compound	symmetry	method	result	experiment
MnScTiO5	P21, #4	r²SCAN+U	volumetric mass density 4.32 g/cm³; signed distance to the hull of all other phases (positive above) 10 meV per atom	-
Zn2MoO5	P21/m, #11	DFT (r2SCAN)	volumetric mass density 4.68 g/cm³; signed distance to the hull of all other phases (positive above) 49 meV per atom; crystal binding energy relative to isolated atoms 4.69 eV per atom	-
Ba4SnC3	P21/m	DFT (r2SCAN)	volumetric mass density 4.83 g/cm³; signed distance to the hull of all other phases (positive above) 38 meV per atom; crystal binding energy relative to isolated atoms 4.62 eV per atom	-
PdO2	P-3m1	r²SCAN+U	volumetric mass density 6.49 g/cm³	PdO2 (rutile, P42/mnm): density 7.44 g/cm³ (powder, pycnometric)
FeHf2ZrN5	P63/mmc, #194	DFT (r2SCAN)	volumetric mass density 8.67 g/cm³; signed distance to the hull of all other phases (positive above) 202 meV per atom; crystal binding energy relative to isolated atoms 6.50 eV per atom; Fermi-level density of states 0.21 per eV per atom	-
BaMn3Se4	P-43m	DFT (r2SCAN)	volumetric mass density 4.34 g/cm³; signed distance to the hull of all other phases (positive above) 189 meV per atom; crystal binding energy relative to isolated atoms 3.85 eV per atom	-
ZrNiAs2	I-42d, #122	DFT (r2SCAN)	volumetric mass density 7.18 g/cm³; signed distance to the hull of all other phases (positive above) 303 meV per atom; crystal binding energy relative to isolated atoms 4.55 eV per atom; Fermi-level density of states 0.57 per eV per atom	-
Sn2VO5	Cc, #9	r²SCAN+U+rVV10	volumetric mass density 6.55 g/cm³; signed distance to the hull of all other phases (positive above) 149 meV per atom; Fermi-level density of states 0.32 per eV per atom	-
WFe4Be2Si	I4/mcm, #140	DFT (r2SCAN)	volumetric mass density 8.26 g/cm³; crystal binding energy relative to isolated atoms 4.89 eV per atom; Fermi-level density of states 0.373 per eV per atom	-
(H3O)Ru3O6(SO4)2	R3m, #160	r²SCAN+rVV10	volumetric mass density 4.02 g/cm³; signed distance to the hull of all other phases (positive above) 55 meV per atom; crystal binding energy relative to isolated atoms 4.41 eV per atom; Fermi-level density of states 0.09 per eV per atom	-
CrHfO5	P4/n, #85	r²SCAN+rVV10	volumetric mass density 5.58 g/cm³; crystal binding energy relative to isolated atoms 6.09 eV per atom	-
V5Mn2Zn3	Pmm2, #25	DFT (r2SCAN)	volumetric mass density 6.86 g/cm³; signed distance to the hull of all other phases (positive above) 27 meV per atom; Fermi-level density of states 0.55 per eV per atom	-
CrNiSi	Pnma, #62	DFT (r2SCAN)	volumetric mass density 6.25 g/cm³; signed distance to the hull of all other phases (positive above) -62 meV per atom; crystal binding energy relative to isolated atoms 4.69 eV per atom; Fermi-level density of states 0.45 per eV per atom	-
TcMn2C	P63/mmc, #194	DFT (r2SCAN)	volumetric mass density 8.26 g/cm³; crystal binding energy relative to isolated atoms 5.03 eV per atom; Fermi-level density of states 0.555 per eV per atom	-
Sr2Th4H13	Pmm2, #25	DFT (r2SCAN)	volumetric mass density 7.27 g/cm³; signed distance to the hull of all other phases (positive above) 11 meV per atom; crystal binding energy relative to isolated atoms 3.63 eV per atom; Fermi-level density of states 0.25 per eV per atom	-
ScAl2N3	P63/mmc, #194	DFT (r2SCAN)	volumetric mass density 4.16 g/cm³; signed distance to the hull of all other phases (positive above) 271 meV per atom; crystal binding energy relative to isolated atoms 5.81 eV per atom	-